We ran r2SCAN+rVV10 on Yb-doped wurtzite AlN with Yb on 16.7% of cation sites (zero external stress, random alloy modelled by one Al40Yb8N48 SQS) and found that its effective coordination of Al atoms is 4.0, its average bond distance of Al to its bonded neighbors is 1.904 Å, its effective coordination of Yb atoms is 4.0, its average bond distance of Yb to its bonded neighbors is 2.168 Å, its effective coordination of N atoms is 3.7 and its average bond distance of N to its bonded neighbors is 1.922 Å.
We ran r2SCAN+rVV10 on Lu-doped wurtzite AlN with Lu on 8.33% of cation sites ((0001) epitaxial film, 0% biaxial strain, alloy modeled by one Al44Lu4N48 SQS) and found that its effective coordination of Al atoms is 4.0, its average bond distance of Al to its bonded neighbors is 1.897 Å, its effective coordination of Lu atoms is 4.0, its average bond distance of Lu to its bonded neighbors is 2.137 Å, its effective coordination of N atoms is 3.9 and its average bond distance of N to its bonded neighbors is 1.905 Å.
When ZrO2 + 6.25 at.% Al (cation basis), orthorhombic Pbca, antipolar, with 1.56% of O sites empty to balance the dopant charge (Zr30Al2O63 SQS supercell, one configuration, matched to the polar phase's (111) plane at -2% biaxial strain, own lowest-energy orientation) is calculated with r2SCAN+rVV10, the effective coordination of Al atoms is 4.9, the average bond distance of Al to its bonded neighbors is 1.895 Å, the effective coordination of Zr atoms is 6.7, the average bond distance of Zr to its bonded neighbors is 2.135 Å, the effective coordination of O atoms is 3.3 and the average bond distance of O to its bonded neighbors is 2.115 Å.
When layered hexagonal (held flat) Al0.67Sc0.33N with Zn on 18.8% of the cation sites and compensating vacancies on 6.25% of the N sites (stress-free, one quasi-random Al23Sc16Zn9N45 cell) is calculated with r2SCAN+rVV10, the effective coordination of Al atoms is 4.3, the average bond distance of Al to its bonded neighbors is 1.957 Å, the effective coordination of Sc atoms is 4.7, the average bond distance of Sc to its bonded neighbors is 2.117 Å, the effective coordination of Zn atoms is 3.9 and the average bond distance of Zn to its bonded neighbors is 2.055 Å.
We ran r2SCAN+rVV10 on Al-doped m-Hf0.5Zr0.5O2 (P21/c), 12.5 cat% Al, with 3.12% compensating O vacancies (Hf14Zr14Al4O62 SQS supercell, one configuration, matched to the polar phase's (001) plane at +2% biaxial strain, own lowest-energy orientation) and found that its effective coordination of Al atoms is 5.3, its average bond distance of Al to its bonded neighbors is 1.905 Å, its effective coordination of Hf atoms is 6.4, its average bond distance of Hf to its bonded neighbors is 2.111 Å, its effective coordination of Zr atoms is 6.4 and its average bond distance of Zr to its bonded neighbors is 2.126 Å.
When ZB AlN containing 20.8% scandium (cation basis) (zero external stress, random alloy modelled by one Al38Sc10N48 SQS) is calculated with r2SCAN+rVV10, the effective coordination of Al atoms is 4.0, the average bond distance of Al to its bonded neighbors is 1.904 Å, the effective coordination of Sc atoms is 4.0, the average bond distance of Sc to its bonded neighbors is 2.062 Å, the effective coordination of N atoms is 3.9 and the average bond distance of N to its bonded neighbors is 1.926 Å.
When gallium-doped Al0.67Sc0.33N, hexagonal BN-like polymorph with planarity enforced, 8.33% cation-site doping (ε_xx = ε_yy = +2% referred to the wurtzite phase's (0001) plane, one SQS realization, Al28Sc16Ga4N48) is calculated with r2SCAN+rVV10, the effective coordination of Al atoms is 4.0, the average bond distance of Al to its bonded neighbors is 1.912 Å, the effective coordination of Sc atoms is 4.6, the average bond distance of Sc to its bonded neighbors is 2.076 Å, the effective coordination of Ga atoms is 3.7 and the average bond distance of Ga to its bonded neighbors is 1.935 Å.
We ran r2SCAN+rVV10 on Sc-doped wurtzite AlN with Sc on 25% of cation sites, confined to alternate (0001) planes (no applied stress or strain, modeled with an Al36Sc12N48 cell) and found that its effective coordination of Al atoms is 4.0, its average bond distance of Al to its bonded neighbors is 1.909 Å, its effective coordination of Sc atoms is 3.9, its average bond distance of Sc to its bonded neighbors is 2.045 Å, its effective coordination of N atoms is 3.9 and its average bond distance of N to its bonded neighbors is 1.933 Å.
When wurtzite AlN co-doped with Li (12.5% of cation sites) and Hf (25% of cation sites) (zero external stress, random alloy modelled by one Al30Hf12Li6N48 SQS) is calculated with r2SCAN+rVV10, the effective coordination of Al atoms is 3.9, the average bond distance of Al to its bonded neighbors is 1.903 Å, the effective coordination of Li atoms is 3.8, the average bond distance of Li to its bonded neighbors is 2.080 Å, the effective coordination of Hf atoms is 4.1 and the average bond distance of Hf to its bonded neighbors is 2.047 Å.
When lanthanum-doped Al0.75Sc0.25N, hexagonal BN-like polymorph with planarity enforced, 8.33% cation-site doping (ε_xx = ε_yy = 0% referred to the wurtzite phase's (0001) plane, one SQS realization, Al32Sc12La4N48) is calculated with r2SCAN+rVV10, the effective coordination of Al atoms is 3.4, the average bond distance of Al to its bonded neighbors is 1.852 Å, the effective coordination of La atoms is 4.2, the average bond distance of La to its bonded neighbors is 2.265 Å, the effective coordination of Sc atoms is 4.0 and the average bond distance of Sc to its bonded neighbors is 2.039 Å.
We ran r2SCAN+rVV10 on Y-doped wurtzite AlN with Y on 16.7% of cation sites ((0001) epitaxial film, +2% biaxial strain, alloy modeled by one Al40Y8N48 SQS) and found that its effective coordination of Al atoms is 3.9, its average bond distance of Al to its bonded neighbors is 1.924 Å, its effective coordination of Y atoms is 4.2, its average bond distance of Y to its bonded neighbors is 2.232 Å, its effective coordination of N atoms is 3.7 and its average bond distance of N to its bonded neighbors is 1.942 Å.
When m-Hf0.5Zr0.5O2 (space group P21/c) with substitutional Al at 12.5% and Ti at 6.25% of cation sites plus charge-compensating vacancies at 3.12% of O sites (zero external stress, random alloy modelled by one Hf13Zr13Al4Ti2O62 SQS) is calculated with r2SCAN+rVV10, the effective coordination of Al atoms is 5.0, the average bond distance of Al to its bonded neighbors is 1.894 Å, the effective coordination of Hf atoms is 6.5, the average bond distance of Hf to its bonded neighbors is 2.115 Å, the effective coordination of Zr atoms is 6.4 and the average bond distance of Zr to its bonded neighbors is 2.119 Å.
We ran r2SCAN+rVV10 on wurtzite AlN co-doped with Zn (12.5% of cation sites) and W (4.17% of cation sites) (zero external stress, random alloy modelled by one Al40Zn6W2N48 SQS) and found that its effective coordination of Al atoms is 3.9, its average bond distance of Al to its bonded neighbors is 1.886 Å, its effective coordination of Zn atoms is 3.9, its average bond distance of Zn to its bonded neighbors is 2.021 Å, its effective coordination of W atoms is 3.9 and its average bond distance of W to its bonded neighbors is 1.871 Å.
We ran r2SCAN+rVV10 on In-doped wurtzite AlN with In on 16.7% of cation sites ((0001) epitaxial film, -2% biaxial strain, alloy modeled by one Al40In8N48 SQS) and found that its effective coordination of Al atoms is 4.0, its average bond distance of Al to its bonded neighbors is 1.881 Å, its effective coordination of In atoms is 4.0, its average bond distance of In to its bonded neighbors is 2.096 Å, its effective coordination of N atoms is 3.8 and its average bond distance of N to its bonded neighbors is 1.899 Å.
We ran r2SCAN+rVV10 on indium-doped AlN, hexagonal BN-like polymorph with planarity enforced, 8.33% cation-site doping (ε_xx = ε_yy = +2% referred to the wurtzite phase's (0001) plane, one SQS realization, Al44In4N48) and found that its effective coordination of Al atoms is 3.8, its average bond distance of Al to its bonded neighbors is 1.869 Å, its effective coordination of In atoms is 4.3, its average bond distance of In to its bonded neighbors is 2.087 Å, its effective coordination of N atoms is 3.7 and its average bond distance of N to its bonded neighbors is 1.878 Å.
When wurtzite Al0.67Sc0.33N with La on 8.33% of the cation sites ((0001) film at +2% biaxial strain, one quasi-random Al28Sc16La4N48 cell) is calculated with r2SCAN+rVV10, the effective coordination of Al atoms is 3.9, the average bond distance of Al to its bonded neighbors is 1.933 Å, the effective coordination of Sc atoms is 4.1, the average bond distance of Sc to its bonded neighbors is 2.114 Å, the effective coordination of La atoms is 4.2 and the average bond distance of La to its bonded neighbors is 2.361 Å.
We ran r2SCAN+rVV10 on antipolar orthorhombic Hf0.5Zr0.5O2 (space group Pbca) in which aluminum and scandium substitute for 6.25% and 6.25% of the cations, respectively, and 3.12% of the oxygen sites are left empty to compensate (zero external stress, random alloy modelled by one Hf14Zr14Al2Sc2O62 SQS) and found that its effective coordination of Al atoms is 5.4, its average bond distance of Al to its bonded neighbors is 1.929 Å, its effective coordination of Hf atoms is 6.7, its average bond distance of Hf to its bonded neighbors is 2.123 Å, its effective coordination of Zr atoms is 6.5 and its average bond distance of Zr to its bonded neighbors is 2.135 Å.
When ZB AlN containing 8.33% lanthanum (cation basis) (zero external stress, random alloy modelled by one Al44La4N48 SQS) is calculated with r2SCAN+rVV10, the effective coordination of Al atoms is 4.0, the average bond distance of Al to its bonded neighbors is 1.904 Å, the effective coordination of La atoms is 4.0, the average bond distance of La to its bonded neighbors is 2.311 Å, the effective coordination of N atoms is 3.7 and the average bond distance of N to its bonded neighbors is 1.907 Å.
When cubic (zinc blende) Al0.75Sc0.25N with 6.25 cation% substitutional Be and compensating N vacancies (2.08% of N sites) (zero external stress, random alloy modelled by one Al33Sc12Be3N47 SQS) is calculated with r2SCAN+rVV10, the effective coordination of Al atoms is 4.0, the average bond distance of Al to its bonded neighbors is 1.904 Å, the effective coordination of Sc atoms is 3.8, the average bond distance of Sc to its bonded neighbors is 2.056 Å, the effective coordination of Be atoms is 3.3 and the average bond distance of Be to its bonded neighbors is 1.743 Å.
When B-doped wurtzite Al0.67Sc0.33N with B on 8.33% of cation sites ((0001) epitaxial film, -1% biaxial strain, alloy modeled by one Al28Sc16B4N48 SQS) is calculated with r2SCAN+rVV10, the effective coordination of Al atoms is 4.0, the average bond distance of Al to its bonded neighbors is 1.894 Å, the effective coordination of Sc atoms is 4.0, the average bond distance of Sc to its bonded neighbors is 2.079 Å, the effective coordination of B atoms is 2.9 and the average bond distance of B to its bonded neighbors is 1.504 Å.
We ran r2SCAN+rVV10 on boron-doped AlN, hexagonal BN-like polymorph with planarity enforced, 8.33% cation-site doping (ε_xx = ε_yy = -1% referred to the wurtzite phase's (0001) plane, one SQS realization, Al44B4N48) and found that its effective coordination of Al atoms is 3.4, its average bond distance of Al to its bonded neighbors is 1.801 Å, its effective coordination of B atoms is 3.0, its average bond distance of B to its bonded neighbors is 1.473 Å, its effective coordination of N atoms is 3.0 and its average bond distance of N to its bonded neighbors is 1.733 Å.
When yttrium-doped AlN, hexagonal BN-like polymorph with planarity enforced, 16.7% cation-site doping (zero external stress, random alloy modelled by one Al40Y8N48 SQS) is calculated with r2SCAN+rVV10, the effective coordination of Al atoms is 4.3, the average bond distance of Al to its bonded neighbors is 1.958 Å, the effective coordination of Y atoms is 4.8, the average bond distance of Y to its bonded neighbors is 2.215 Å, the effective coordination of N atoms is 4.1 and the average bond distance of N to its bonded neighbors is 1.979 Å.
We ran r2SCAN+rVV10 on B-doped wurtzite AlN with B on 4.17% of cation sites ((0001) epitaxial film, +3% biaxial strain, alloy modeled by one Al46B2N48 SQS) and found that its effective coordination of Al atoms is 4.0, its average bond distance of Al to its bonded neighbors is 1.914 Å, its effective coordination of B atoms is 3.9, its average bond distance of B to its bonded neighbors is 1.685 Å, its effective coordination of N atoms is 3.9 and its average bond distance of N to its bonded neighbors is 1.897 Å.
When wurtzite Al0.67Sc0.33N with Lu on 2.08% of the cation sites (stress-free, one quasi-random Al31Sc16LuN48 cell) is calculated with r2SCAN+rVV10, the effective coordination of Al atoms is 4.0, the average bond distance of Al to its bonded neighbors is 1.909 Å, the effective coordination of Sc atoms is 4.0, the average bond distance of Sc to its bonded neighbors is 2.075 Å, the effective coordination of Lu atoms is 4.0 and the average bond distance of Lu to its bonded neighbors is 2.137 Å.